VRu3 (space group P63/mmc, no. 194), (10-10) slab, 9.3 Å thin film | DFT (PBEsol) | D(E) averaged from about 0.2 eV below to about 0.2 eV above EF 1.165 states/eV per atom
TiMoCo6 (space group P4/mmm, no. 123) | DFT (r2SCAN) | D(E) averaged from about 0.4 eV below to about 0.4 eV above EF 0.828 states/eV per atom
Ag2Cu5 (space group I4/mmm), (100) surface, 6.9 Å film | BLYP (remark: doubtful) | D(E) averaged from about 0.2 eV below to about 0.2 eV above EF 0.265 states/eV per atom
TeO3, N_O center in a sheet, 1 out of 24 | HLE17 (remark: doubtful) | electron affinity (EA) 8.5 eV
BaCa2Mg (space group C2/m, no. 12) | N12 | D(E) averaged from about 0.4 eV below to about 0.4 eV above EF 1.164 states/eV per atom
Hf2ZrRhAu2Al3 (space group Amm2, no. 38), (010) slab, 17.4 Å thin film | optB88-vdW | work function φ 4.0 eV
BaSrAu4 (space group Immm, no. 71), (100) slab, 9.5 Å thin film | r2SCAN+SOC (remark: doubtful) | D(E) averaged from about 0.2 eV below to about 0.2 eV above EF 0.304 states/eV per atom
TiAu2Zn2 (space group Cmcm), (001) surface, 8.6 Å film | DFT (r2SCAN) | mean nearest-neighbour distance 2.655 Å | distance between the top and bottom atomic planes of the slab 7.702 Å | minimum distance between any two atoms 2.588 Å
NbS2 (space group R-3m, no. 166), sheet, 1-layer | DFT-LDA (remark: doubtful: it includes the strain energy of another functional's geometry) | E_f -1.1 eV per atom
LaVO3 (space group Pnma), Br substituting for O (5-fold site), 1 in 24 | DFT (r2SCAN) (remark: not the ground state) | substitutional energy 5.8 eV
Cs2IrCl4Br2 (space group I4/mmm, no. 139), (100) slab, 7.4 Å thin film | DFT (r2SCAN) | IP 6.3 eV
LaRhPdIn2 (space group P4/nmm, no. 129), (100) slab, 6.8 Å thin film | hybrid DFT (HSE06) | calculated bandgap energy 0.0 eV
CsNa2TaS4 (space group I-42m, no. 121), Ca_Na center, 1 out of 8 | hybrid DFT (HSE06) | calculated largest eigenvalue gap in the neighborhood of the Fermi level 3.563 eV | calculated HOMO-LUMO energy gap ΔEHL 0.000 eV
VTe3 (space group P21/m), sheet, 1 layer | HSE06+D3(BJ) (remark: doubtful: the run may have ended in a false, metastable or unconverged electronic or spin state) | maximum spin magnetic moment on a single atom 1.616 μB
SrS6 (space group C2/c, no. 15) | DFT (PBEsol) | atomic volume 25 Å3/atom
CaCo2P2 (space group P4/nmm, no. 129) | BEEF-vdW | calculated bandgap energy 0.0 eV
NbNi14Zn (space group P4/mmm, no. 123), V_Ni^0 center (site 2 of 5), supercell size: 32 atoms | PBEsol+DMFT | highest long-lived on-site d-electron moment in the paramagnetic (PM) phase 0.332 μB | largest instantaneous d-shell moment m_inst 1.746 μB
Ru4FeIr4 (space group I4/mmm, no. 139), (101) slab, 6.8 Å thin film | DFT (r2SCAN) (remark: doubtful) | work function φ 5.0 eV
LaPbO2Cl (space group P21/m, no. 11), Ba_La center, 1 out of 6 | hybrid DFT (HSE06) | calculated largest eigenvalue gap in the neighborhood of the Fermi level 3.446 eV | calculated HOMO-LUMO energy gap ΔEHL 0.849 eV | net μ_spin per cell 1 μB | maximum spin magnetic moment on a single atom 0.260 μB
Sn5Se4 (space group P21/c, no. 14), (010) slab, 11.4 Å thin film | DFT (PBEsol) | electron affinity (EA) 4.2 eV
RbH4VO2F4 (space group C2/c, no. 15), Vac_H^0 center (site 1 of 2), supercell size: 24 atoms | M06-2X (remark: doubtful) | calculated largest eigenvalue gap in the neighborhood of the Fermi level 7.102 eV
Au6AgIn3 (space group P21/m, no. 11) | DFT (PBEsol) | D(E) averaged from about 0.4 eV below to about 0.4 eV above EF 0.316 states/eV per atom
SrMg8Ir4 (space group I4/mmm, no. 139), Mg_Ir^0 center, supercell size: 52 atoms | hybrid DFT (HSE06) | D(E) averaged from about 0.4 eV below to about 0.4 eV above EF 0.399 states/eV per atom
HfTi3Ge2Si6 (space group C2) | HISS | D(E) averaged from about 0.4 eV below to about 0.4 eV above EF 0.259 states/eV per atom
ZrTiFe2Ir2Al2 (space group P-4m2, no. 115), Pt_Fe center, 1 out of 8 | DFT (r2SCAN) | substitutional energy -1.1 eV
Pb2HgO2Cl2 (space group C2/m, no. 12), (010) slab, 3.9 Å thin film | DFT (r2SCAN) | IP 6.3 eV
La2AlGaO6 (space group P21/c, no. 14) | HISS | ΔE_mix vs. Pnma LaGaO3 and Pnma LaAlO3 4.521 meV per atom
Zr5Sb4 (space group P63/mcm, no. 193), Hf_Zr center (7-fold site), with 10% hafnium | DFT (PBEsol) | D(E) averaged from about 0.4 eV below to about 0.4 eV above EF 0.587 states/eV per atom
CeNiSb2 (space group P4/nmm, no. 129), (100) slab, 13.0 Å thin film | mTASK | work function φ 3.5 eV
CdHg3S2TeSe (space group Amm2, no. 38) | DFT (PBEsol) | atomic volume 28 Å3/atom
CuO (space group P42/mmc), Te substituting for Cu, 1 in 16 | HSEsol | D(E) averaged from about 0.4 eV below to about 0.4 eV above EF 0.374 states/eV per atom
Cs3MnH5 (space group I4/mcm, no. 140), Ba_Cs center (8-fold site), 1 out of 12 | DFT (PBEsol) | substitutional energy -0.7 eV